DFT results

Compound, Space group, System, Theory, Remark, Result
NiPtSe2Br2, P-3m1, -, r2SCAN+rVV10, -, mass per unit volume 6.88 g/cc; ΔE vs. competing phases 9 meV per atom; cohesive energy (E_coh) 3.79 eV atom⁻¹
Ag3Cd3Ga11Te20, R3, -, Boltzmann equation in r2SCAN+rVV10, -, "relative coherence contribution to the lattice thermal conductivity at room temperature (dispersion-corrected r2SCAN) 19 %; κL,max/κL,min at room temperature (r2SCAN, BTE) 1.10; smallest eigenvalue of the κL tensor at room temperature (r2SCAN-BTE) 0.57 W m-1 K-1; mean relative phonon linewidth at room temperature (dispersion-corrected r2SCAN) 2.9 %; average lattice thermal conductivity at room temperature from the Boltzmann transport equation with r2SCAN 0.58 W m-1 K-1"
CsSc2TaO6, R-3, -, DFT-r2SCAN, -, r2SCAN-calculated ε_inf 3.17
Zn3ZrTi2N6, P31m, "gap: HSE06, wavelength: 589, thickness: 500", "an independent-particle absorption spectrum (r2SCAN, shifted to HSE06's gap)", -, calculated absorption onset offset E_onset − Eg 0.37 eV; n at 589 nm 3.13; birefringence value (Δn) at λ = 589 nm 0.336
Li3B2C6, Fmm2, -, "phonons alone in r2SCAN, at 300 K", -, electron mean free path λ at room temperature (r2SCAN) 24.5 nm
MnInAsO6, P312, -, r2SCAN+U, -, calculated smallest valence-to-conduction band separation at the same k-point 2.81 eV; calculated fundamental gap including spin–orbit effects 2.76 eV
Na2Li2BaBi2, R-3m, -, DFT-r2SCAN, -, calculated Kane energy at the minimum direct band gap 3.47 eV
HgCd3As2Br2, P2/m, -, DFT-HSE06, -, calculated smallest valence-to-conduction band separation at the same k-point 1.62 eV
Y4SbTe3, Pm-3m, -, DFT-r2SCAN, -, vF (rms) 7.42 10⁵ m/s; Drude plasma frequency for E ∥ a 4.93 eV; unscreened plasma frequency along b 4.93 eV; plasma frequency along the c axis 4.93 eV
ZnTiMoO6, R3, -, r2SCANh, -, high-frequency relative permittivity 4.74; lowest optical phonon frequency at Γ 158 cm-1; maximum phonon frequency ω_max at Γ (with NAC) 895 cm-1
Gd2CoIrB4, P21/m, temperature: 300, Boltzmann equation in the hybrid HSE06, "without scattering by spins, k-mesh untested", "orientationally averaged κph at room temperature from the BTE with HSE06 force constants 18.07 W m-1 K-1; κL along the lowest-κ direction at room temperature (HSE06, BTE) 15.08 W m-1 K-1; ratio of largest to smallest principal lattice thermal conductivity at room temperature from the phonon Boltzmann equation at the HSE06 level 1.33"
Al2HfO5, Cmcm, -, TASK, -, calculated energy difference ΔEg between the smallest direct and fundamental band gaps in TASK 0.13 eV